DFT results

r2SCAN+D3(BJ) gives Br2 F1 Y1 [P6<sub>3</sub>/mmc, no. 194] a formation energy from the elements of -3.09 eV per atom.
SCAN predicts that barium aluminum tantalate [Fm-3m, no. 225] (remark: doubtful: it includes the strain energy of another functional's geometry) has a formation energy from the elements of -3.36 eV per atom.
RPA@r2SCAN predicts that Si2 Ta1 W1 [P-6m2, no. 187] has a formation energy from the elements of -0.13 eV per atom.
AM05 gives Au2 In1 Ni1 [I4/mmm, no. 139] (remark: doubtful: it includes the strain energy of another functional's geometry) a formation energy from the elements of -0.01 eV per atom.
BEEF-vdW predicts that Cu2AgZn [Pm] has a formation energy from the elements of 0.01 eV per atom.
MACE-MPA-0 (machine-learned potential) gives Al1 Au2 In1 S2 Se2 [P1, no. 1] a formation energy from the elements of -0.45 eV per atom.
DFT-r2SCAN gives Ag4 Ca1 Mg1 [F-43m, no. 216] a formation energy from the elements of -0.20 eV per atom.
mBEEF predicts that Ga2Al2P3Sb [R3m] has a formation energy from the elements of -0.44 eV per atom.
DFT-r2SCAN gives kesterite-type Li<sub>2</sub>CuPS<sub>4</sub> a formation energy from the elements of -0.86 eV per atom.
DFT-r2SCAN gives Al1 N2 Ti7 [Fm-3m, no. 225] a formation energy from the elements of -0.95 eV per atom.
SG4 gives LuScInF7 [Amm2] (remark: doubtful: it includes the strain energy of another functional's geometry) a formation energy from the elements of -3.40 eV per atom.
TM gives In1 Ir2 Sc1 [Fm-3m, no. 225] a formation energy from the elements of -0.64 eV per atom.